Calculated properties

Formula, Symmetry, Method, Remark, Result, observed
tetragonal IrPtNi2Ge2, "P4mm, #99", rSCAN, -, DOS within ~0.2 eV of E_F 0.456 states/eV per atom, -
Ta2Ge, I4/mcm, r2SCAN, -, room-temperature resistivity 56.4 uOhm cm, Ta2Ge (phase not stated): resistivity = 330 μΩ cm (298 K)
MgWRu2, P4/mmm, PET-OMat-S (machine-learned potential), without LO-TO splitting, ω_max(Γ) 328 1/cm, -
SrMg2Y, P4/mmm, r2SCAN, -, DOS within ~0.2 eV of E_F 0.952 states/eV per atom; average band velocity magnitude at E_F 3.145 10⁵ m/s; direction-averaged ω_p 3.413 eV; Drude plasma frequency for light polarized in the basal plane 3.796 eV; ω_p ∥ c 2.474 eV; ⟨ρλ⟩ (orientational average) 15.86 10⁻¹⁶ Ω m², -